With CHGNet 0.3.0 (machine-learned potential), we obtain for NiWO4 in P2/c (-1.2% uniaxial strain along [100]) a total energy per atom referenced to zero strain of 0.492 meV/atom and a stress along the uniaxial loading direction (positive for tension) of -1.190 GPa.